Compound & Symmetry & Case & Theory & Remark & Result & measured \\
\hline
SnGeO4 & I41md & (110) surface, 4.7 Å film & HSE06@PBE & - & IP 9.53 eV & - \\
tetragonal CaPbMo$_{2}$O$_{8}$ & I$\bar{4}$, no. 82 & - & r2SCANh & - & theoretical maximum bandgap in the neighbourhood of the Fermi energy 3.749 eV; theoretical energy separation between the highest filled and lowest empty states 3.749 eV & - \\
monoclinic Au$_{3}$Al$_{2}$GaTe$_{6}$ & Cm, no. 8 & - & PET-MAD-S 1.6 (machine-learned potential) & - & cell volume per atom 30.7 Å³/atom & - \\
trigonal In$_{2}$GaPAs$_{2}$ & P3m1, no. 156 & - & MACE-MPA-0 (machine-learned potential) & - & K$_{0}$ 58 GPa & - \\
HfZrSi2O8 & I-4m2 & neutral Si vacancy (site 2 of 2), 36-atom cell, from the pure elements & PET-OMat-S (machine-learned potential) & - & E$_{f}$ 14.62 eV & - \\
rhombohedral Cs$_{2}$CdSeSO$_{6}$ & R3m, no. 160 & - & DFT-LDA & - & G$_{VRH}$ 21.96 GPa; modulus of elasticity (Hill average) 57.56 GPa; largest normal-mode wavenumber at the simulation cell's Brillouin-zone center 922.2 cm-1; VRH Poisson's ratio 0.310; speed of sound (longitudinal, polycrystalline) 3.949 km/s; polycrystalline transverse sound velocity 2.071 km/s & - \\
hexagonal VMoN$_{2}$(11$\bar{2}$0) surface & P$\bar{6}$m2, no. 187 & 4.2 Å film & r²SCAN & doubtful: it includes the strain energy of another functional's geometry & surface energy 2.69 J/m² & - \\
trigonal GaBN$_{2}$(11$\bar{2}$0) surface & P3m1, no. 156 & 5.7 Å film & GGA-PBEsol & - & IP 5.23 eV & - \\
omega-Zr & P6/mmm & (0001) surface, 11.4 Å film & r²SCAN & - & WF 3.22 eV & Zr (P63/mmc): work function 4 eV (approximate mid-value of reported values) \\
monoclinic SnGe$_{2}$SeTe$_{2}$(010) surface & Cm, no. 8 & 6.3 Å film & HSE06@PBE & - & electron affinity (EA) 4.05 eV & - \\
tetragonal Al$_{2}$TaVO$_{8}$ & I$\bar{4}$, no. 82 & - & r²SCAN & doubtful & electron band mass 7.08 mₑ & - \\
HfZrNbN3 & I4mm & neutral Nb vacancy, 30-atom cell, from the pure elements & GGA-PBEsol & - & E$_{f}$ 0.77 eV & - \\
trigonal GeSiCSn & P3m1, no. 156 & - & GGA-PBEsol & - & a 3.704 Å; lattice parameter c 6.174 Å & - \\
InGaS2 & P-3m1 & sheet, 1 layer & PBE+D3(BJ) & - & average nearest-neighbor distance 2.448 Å; thickness excluding van der Waals radii 4.951 Å; a 3.725 Å & - \\
monoclinic Co$_{6}$Pd(100) surface & C2/m, no. 12 & 7.8 Å film & GGA-PBEsol & - & total magnetic moment per atom 1.56 Bohr magnetons per atom & - \\
cubic CaCd$_{3}$ & Pm$\bar{3}$m, no. 221 & - & revPBE & - & formation energy per atom -0.25 eV per atom & CaCd3 (phase not stated): formation enthalpy -126 kJ/mol \\